First-principles data

Calculations on an O atom (bonded to 2 In, 1 Ga and 1 Zn; 3.07 Å from the defect) at an O vacancy holding one H (charge +1; as H on metal; the missing O was bonded to 1 Ga and 3 Zn; nearest metals Zn at 1.8 Å, Zn at 1.9 Å, Zn at 2.6 Å, Ga at 3.0 Å and In at 3.4 Å) in InGaZnO4 in the amorphous phase with HSE06 on r2SCAN geometries (remark: such values missed their lab check; a learned potential made the glass) yield a ¹⁷O QCC (C_Q) of -1.44 MHz.